Calculated properties

(101) Ru2WTa3 surface (space group P4/mmm, No. 123), d_slab = 9.0 Å by PBEsol -> work function 4.36 eV
AuSn2Sb (space group R3m), (11-20) surface, 4.1 Å film by r2SCAN+rVV10 -> work function 4.82 eV
(110) W3GeSi5 surface (space group I4mm, No. 107), d_slab = 6.8 Å by HSE06 -> work function 4.38 eV
IrCo2Ga (space group F-43m), (110) surface, 4.1 Å film by HSE12s -> work function 4.54 eV
(11-20) MoVC surface (space group P3m1, No. 156), d_slab = 7.4 Å by HSEsol -> work function 3.85 eV
(110) CoMn3 surface (space group Fm-3m, No. 225), d_slab = 7.9 Å by r2SCAN+rVV10 -> work function 3.99 eV
AuPdCa2, thin (010)-oriented layer, ca. 9 Å thick, in the ordered crystal's own setting, outermost Au sites occupied by Cu by r²SCAN -> work function 2.95 eV
V2Mo13 (space group P-1), (001) surface, 12.7 Å film by BLYP -> work function 2.95 eV
NbRuCo, (11-20) film, about 8 Å thick, with Ni for the outermost Co by optPBE-vdW -> work function 4.89 eV
IrRh4, (110) film, about 8 Å thick ({210} on the underlying cubic axes), with Cu for the outermost Rh by HSE12s -> work function 4.63 eV
(10-10) PdSc6Si2 surface (space group P-62m, No. 189), d_slab = 18.9 Å by HSE06 -> work function 2.74 eV
(001) NbTa4C4 surface (space group I4/m, No. 87), d_slab = 6.7 Å by PBEsol -> work function 3.65 eV
Au5Y4La, thin (110)-oriented layer, ≈10 Å thick, Au → Ag substitution at the outermost Au sites by MS0 -> work function 3.21 eV
AuIn4Sb (space group R-3m), (11-20) surface, 6.9 Å film by HSE06 -> work function 4.00 eV
V3C2 (space group Cmcm), (010) surface, 9.3 Å film by HSE06 -> work function 4.72 eV
(110) Pd4Cr surface (space group I4/m, No. 87), d_slab = 4.3 Å by HISS (remark: not the ground state; doubtful) -> work function 4.54 eV